First-principles data

| Formula | Space group | Case | Method | Remark | Result |
|---|---|---|---|---|---|
| intermetallic TiNiCu | I4mm | - | r2SCAN | - | formation energy from the elements -0.31 eV atom⁻¹ |
| Si-doped (10^18.5 cm⁻³) GaSb alloyed with 35% AlSb and grown at 400 °C with an anion share of 0.67 | - | - | VASP (PBEsol with hybrid band edges) | - | log10 of the free hole concentration p in cm⁻³ 18.37; log₁₀ solid solubility (cm⁻³) 18.10; supersaturation Δμ 0.0882 eV |
| Tl3NbS4 (thallium niobium sulfide) | I-43m | (1 1 0) surface | band alignment in G0W0 (on r2SCAN's bands) | - | quasiparticle ionisation energy (IE) from G_0W_0 6.32 eV; depth of the G0W0 quasiparticle conduction band edge below the vacuum level 2.84 eV |
| intermetallic Co2NiAl3 | P-3m1 | - | r2SCAN | - | density ρ 6.15 g cm⁻³; ΔE vs. competing phases 4 meV/atom; cohesive energy 4.73 eV atom⁻¹; N(E_F) 0.28 per eV per atom |
| intermetallic BaCd | Pm-3m | face: (1 0 0) | PET-OMat, on slabs that it relaxed and DFT didn't | - | mean surface energy γ of the equilibrium morphology, with slab geometries optimised by an ML potential alone 0.31 J m⁻²; A_hkl/A_total of the dominant {hkl} form in the Wulff construction (MLIP-only slab relaxation) 100 %; flatness of the Wulff polyhedron from surface slabs optimised solely by an ML potential 1; Wulff shape elongation (slabs relaxed with an MLIP only) 1; sphericity Ψ of the Wulff construction from MLIP-relaxed slabs without DFT relaxation 0.90; fraction of the equilibrium crystal shape covered by {100} facets, from slabs relaxed only with a machine-learned potential 0.0 % |
| xenotime-type ScAsO4 | - | - | r2SCAN | - | cell volume per atom 11.5 Å3/atom |
| SrHg2F6 | Immm | element: F, temperature: 800, vacancies: 0 | PET-MAD corrected by r2SCAN, by classical dynamics | the mean slope of a curved Arrhenius plot | E_a for F diffusion (perfect lattice, DFT-corrected MLIP-MD) 0.51 eV |
| BaRe2Si2 (barium rhenium silicide) | I4/mmm | - | r2SCAN | - | density ρ 9.10 g cm⁻³; cohesive energy 5.46 eV atom⁻¹; N(E_F) 0.58 per eV per atom |